{"formula": "YBi7Mo4O24", "sg": "No. 1", "case": "(1-31) slab", "xc": "r²SCAN", "surface energy [J/m2]": 0.55}
{"formula": "ZnI2", "sg": "Ibam", "case": "(100) surface", "xc": "r2SCAN+rVV10", "surface energy [J/m2]": 0.12}
{"formula": "ScNi2B2C", "sg": "No. 63", "case": "(111) slab, spin polarisation off", "xc": "r²SCAN", "remark": "perhaps lowered by a distortion", "surface energy [J/m2]": 1.76}
{"formula": "KAl2GeAs", "sg": "No. 14", "case": "(12-1) slab", "xc": "r2SCAN+rVV10", "surface energy [J/m2]": 0.57}
{"formula": "GaSbS4", "sg": "No. 82", "case": "(114) slab", "xc": "r2SCAN+rVV10", "remark": "may be polar", "surface energy [J/m2]": 0.46}
{"formula": "NbReTe", "sg": "No. 216", "case": "(111) slab", "xc": "r²SCAN", "remark": "may be polar", "surface energy [J/m2]": 1.57}
{"formula": "olivine-type LiNiPO4", "case": "(010) slab, differently terminated", "xc": "r2SCAN+U", "remark": "may be polar", "surface energy [J/m2]": 1.29}
{"formula": "NbW3", "sg": "No. 71", "case": "(112) slab", "xc": "r²SCAN", "surface energy [J/m2]": 3.26}
{"formula": "BaNi2P8", "sg": "No. 44", "case": "(112) slab, spin polarisation off", "xc": "r²SCAN", "surface energy [J/m2]": 0.37}
{"formula": "Cd2SiAs4", "sg": "No. 82", "case": "(110) slab", "xc": "r²SCAN", "remark": "perhaps lowered by a distortion", "surface energy [J/m2]": 0.21}
{"formula": "ZnAlSiN3", "sg": "No. 4", "case": "(100) slab", "xc": "r²SCAN", "surface energy [J/m2]": 2.11}
{"formula": "Ta2NbB2", "sg": "No. 65", "case": "(041) slab", "xc": "r²SCAN", "surface energy [J/m2]": 3.17}
{"formula": "Ba2WO5", "sg": "No. 99", "case": "(111) slab", "xc": "r²SCAN", "surface energy [J/m2]": 0.45}
{"formula": "NaLi2ErO3", "sg": "No. 14", "case": "(100) slab", "xc": "r²SCAN", "surface energy [J/m2]": 0.70}
{"formula": "Cs4Te3SeS2", "sg": "No. 1", "case": "(11-2) slab", "xc": "r2SCAN+rVV10", "surface energy [J/m2]": 0.30}
{"formula": "Nb3CuB3", "sg": "No. 63", "case": "(130) slab", "xc": "r²SCAN", "surface energy [J/m2]": 3.03}
{"formula": "Mg3As2", "sg": "Fdd2", "case": "(110) surface", "xc": "r2SCAN+rVV10", "surface energy [J/m2]": 0.81}
{"formula": "orthorhombic ZnSiN2", "sg": "No. 33", "case": "(320) slab", "xc": "r²SCAN", "remark": "may be polar", "surface energy [J/m2]": 2.36}
{"formula": "Sr4Sb2Se", "sg": "Cc", "case": "(20-1) surface", "xc": "r2SCAN+rVV10", "remark": "may be polar", "surface energy [J/m2]": 0.72}
{"formula": "Te8S", "sg": "No. 5", "case": "(100) slab", "xc": "r²SCAN", "surface energy [J/m2]": 0.10}
{"formula": "CaRe2O8", "sg": "No. 198", "case": "(111) slab", "xc": "r²SCAN", "surface energy [J/m2]": 0.22}
{"formula": "Ag2ZnSnS4", "sg": "No. 121", "case": "(110) slab", "xc": "r2SCAN+rVV10", "surface energy [J/m2]": 0.62}
{"formula": "LiAlP2S6", "sg": "No. 163", "case": "(0001) slab", "xc": "r2SCAN+rVV10", "surface energy [J/m2]": 0.13}
{"formula": "FeSe2", "sg": "No. 205", "case": "(211) slab, spin polarisation off", "xc": "r²SCAN", "remark": "may be polar", "surface energy [J/m2]": 1.11}
{"formula": "PdCu3Zn4", "sg": "I4/mmm", "case": "(116) surface", "xc": "r²SCAN", "remark": "perhaps lowered by a distortion", "surface energy [J/m2]": 1.39}
{"formula": "NiAs-type MnSe", "case": "(10-11) slab", "xc": "r²SCAN", "surface energy [J/m2]": 0.58}
{"formula": "Ni14O15", "sg": "No. 87", "case": "(001) slab", "xc": "r²SCAN", "surface energy [J/m2]": 1.03}
{"formula": "LiGaGeSi4As2", "sg": "No. 156", "case": "(10-11) slab", "xc": "r2SCAN+rVV10", "surface energy [J/m2]": 1.05}
{"formula": "LiTl2GaF6", "sg": "No. 225", "case": "(100) slab", "xc": "r²SCAN", "surface energy [J/m2]": 0.34}
{"formula": "Nb4WSi3", "sg": "No. 140", "case": "(211) slab", "xc": "r²SCAN", "surface energy [J/m2]": 2.52}
{"formula": "SrSn2Bi2", "sg": "R-3m", "case": "(01-18) surface", "xc": "r²SCAN", "surface energy [J/m2]": 0.33}
{"formula": "TlScTe2", "sg": "No. 166", "case": "(0001) slab", "xc": "r2SCAN+rVV10", "surface energy [J/m2]": 0.34}